First-principles data

VNi2Al (P4/mmm), neutral vanadium antisite on the Ni site, 32-atom supercell, referenced to the pure elements by OFR2 (remark: doubtful: it includes the strain energy of another functional's geometry) → E_form 0.85 eV
NbW2Mo3 (Cmmm), (100) surface, 9.0 Å film by PET-OMAD-S (machine-learned potential) → surface energy 3.04 J/m²
In3P2Sb (Cm), Pb_In defect (site 6 of 6), 1 in every 18 substituted by HSE06 (remark: doubtful) → substitution energy E_sub 1.57 eV
FrSnTe3 (P-1) by PBEsol (remark: doubtful: it relaxed to a cell whose proportions differ from the given one's by over 8%) → mean atomic volume 41.8 A^3/atom